At the HSE06-D3(BJ)//r2SCAN+rVV10 level, HfCl4 adsorbed on a full inhibitor layer of bis(dimethylamino)dimethylsilane (bound by SiMe2(NMe2)2 + H* → SiC4H12N* + C2H7N; 2.1 per nm²), less one molecule per cell, on a-SiO2 with an OH site density of 4.1 sites/nm² (supercell area of 1.45 nm²) (remark: not checked against measurements; one patch of a glass that a learned potential made; the reference layer relaxed to a lower form; the slab has a lower form) shows a molecular adsorption energy (negative if bound) of -1.20 eV.
According to optB88-vdW//rev-vdW-DF2, the formation of SiH2* and H* from adsorbed SiH3 on (010)-oriented ScSi with Sc/Si surface termination (Miller indices for c < a < b) (remark: not checked against measurements; the program warned about an electronic state) has a reaction energy (each species adsorbed separately) of -0.10 eV.
At the optB88-vdW//PBE0-D3(BJ) level, the gas-phase reaction Al(CH3CH(CH2)CH3)2(hfac) → Al(CH3CH(CH2)CH3)(hfac)(CH3) + CH3CHCH2 (hfac: hexafluoroacetylacetonate) (remark: not checked against measurements) shows a reaction enthalpy at 298 K of 73.1 kJ/mol.
According to r2SCAN+rVV10, SiCl4 adsorbed on Si(111), with one OH on each top Si atom (coverage 0.87 per nm², intact) (remark: not checked against measurements; an idealized termination) has an adsorption energy (negative if bound) of -0.34 eV.
According to r2SCAN + T-matrix and Boltzmann transport, substitutional molybdenum on the silicon site in 3C-SiC in F-43m (charge state +2, free-carrier scattering neglected) (remark: this method missed its lab check on dopants that give free carriers; the defect's scattering is probably a little low; may not be converged in the phonon mesh) has a lattice thermal conductivity at 300 K (1e17 defects/cm³) of 502 W/(m K), a lattice thermal conductivity at 300 K (1e18 defects/cm³) of 480 W/(m K), a lattice thermal conductivity at 300 K (1e19 defects/cm³) of 381 W/(m K) and a lattice thermal conductivity at 300 K (1e20 defects/cm³) of 203 W/(m K).
According to a collision-limit estimate on CCSD(T)//PBE0-D3(BJ), the gas-phase reaction Zr(NHiPr)(NMe2)3 → Zr(NMe2)3 + NHiPr (remark: not checked against measurements) has a log10 of an upper bound on the high-pressure rate constant in s⁻¹ (200 °C) of -24.0, a log10 of an upper bound on the high-pressure rate constant in s⁻¹ (300 °C) of -16.3 and a log10 of an upper bound on the high-pressure rate constant in s⁻¹ (400 °C) of -10.9.
At the one-shot HSE06 on r2SCAN+rVV10 orbitals and geometries level, an unsupported (001) thin film of β-phase (C2/m) Ga2O3 with a thickness of 6 cation layers (indexed on a 12.2 × 3.0 × 5.8 Å cell, 2×1 cell, with 1 × (O replaced by 2 Cl) on each face per 37 Å² cell) (remark: this method missed its lab check; the k-mesh can miss a band edge) shows an ionisation energy (from the bulk band edge, mean of both faces) of 8.74 eV.
At the HSE06 on r2SCAN geometries level, the 7 In atoms in amorphous indium gallium zinc oxide with an atomic ratio of In:Ga:Zn = 1:3:6 (no defects, quench #3) (remark: such values missed their lab check, which had only other elements; a learned potential made the glass) shows a mean size of the quadrupole coupling C_Q of ¹¹⁵In (over all) of 252 MHz and a mean size of the quadrupole coupling C_Q of ¹¹⁵In (over the 5 bonded to 5 O) of 252 MHz.
At the PBE0-D3(BJ) on r2SCAN+rVV10 geometries level, one triplet O2 molecule in hydrogenated amorphous SiCN with 39 atomic percent hydrogen (simulated as Si36N22C28H54) (single-cell bottleneck, center-to-nearest-atom distance 1.9 Å in the pristine glass, closest approach 2.30 Å between O and H) (remark: not checked against measurements; the glass is a bond-switching model; the search can miss sites where the gas takes an electron or reacts) shows a barrier to permeation (highest point of the easiest path through the glass, relative to the free gas) of 0.10 eV and a barrier to diffusion (highest point of the easiest path through the glass, relative to the lowest site) of 0.31 eV.
According to transition-state theory on PBEsol with r2SCAN+rVV10's prefactor, a single Ru adatom on Cu(110) (remark: the same calculation in r2SCAN+rVV10 missed its lab check on barriers; the adatom is metastable, as it's lower once it enters or rearranges the surface; the prefactor is assumed, and may be tenfold off) has a rate per path of exchange with a surface atom (25 °C) of 6.2e+06 s⁻¹, a rate per path of exchange with a surface atom (100 °C) of 8.3e+07 s⁻¹, a rate per path of exchange with a surface atom (250 °C) of 1.6e+09 s⁻¹ and a rate per path of exchange with a surface atom (400 °C) of 8.4e+09 s⁻¹.
According to r2SCAN ΔSCF on r2SCAN+rVV10 geometries, a Cl atom (bonded to B, and to Hf of the surface) of intact adsorbed BCl3 on HfO2 (amorphous, 6.7 surface OH per nm²) (at a coverage of 0.84/nm²) (remark: its lab check passed, but had no case like this; one small patch, and a learned potential made the glass; a bond of the surface opens) has a core-level Cl 2p3/2 binding energy (from the vacuum level of the adsorbate-free surface, calibrated to one measured line) of 203.57 eV.
At the ωB97M-V/SMD//B3LYP-D4 with no outer waters and a literature proton hydration energy level, the formation of [Co(C2H4O7P2)(H2O)4]²⁻(aq) and H⁺(aq) from [Co(C2H5O7P2)(H2O)4]⁻(aq) (ligand, in any protonation state: 1-hydroxyethane-1,1-diphosphonate) (remark: this method missed its lab check; the method's mean absolute error on like measurements is 4.1 log units) shows a pKa at 25 °C of 9.1 and a standard Gibbs energy of reaction at 25 °C of 51.8 kJ/mol.
According to r2SCAN-D4//ωB97X-D3(BJ), the gas-phase reaction Si(CH3)3(N(CH3)2) + SiF(OSiH3)3 → SiF(CH3)3 + Si(OSiH3)3(N(CH3)2) (second reactant: a molecular model of a fluoride; surface modeled: silica) (remark: not checked against measurements) has an activation enthalpy at 298 K (from separated reactants, singlet path) of 73.2 kJ/mol.
According to LDA, Pca2₁ Hf0.5Zr0.5O2 (ε_biax = +3%, (001) film, one Hf16Zr16O64 SQS, monodomain, axes: 1 long, 3 along P (P = 0 in fluorite)) (remark: not checked against measurements) has a piezoelectric constant e33 of -2.49 C/m², a piezoelectric constant e31 of -3.00 C/m², a piezoelectric constant e32 of -2.03 C/m², a piezoelectric constant e15 of -0.62 C/m² and a piezoelectric constant e24 of 0.48 C/m².
According to one-shot HSE06 on r2SCAN+rVV10 orbitals and geometries, a free-standing (100) film of 8 cation layers cut from rock salt (Fm-3m) GaN (bare) (remark: not checked against measurements; the k-mesh can miss a band edge) has an ionisation energy (mean of both faces) of 5.28 eV, an electron affinity (mean of both faces) of 4.00 eV and a calculated band gap (counting any surface states) of 1.3 eV.
According to r2SCAN+rVV10, AsH3 on the Ru(0001) surface covered by one monolayer of H occupying fcc threefold hollows (molecular adsorbate, areal density 0.99 nm⁻²) has a net Bader charge on the adsorbate of 0.27 e and a work function change on adsorption of -0.83 eV.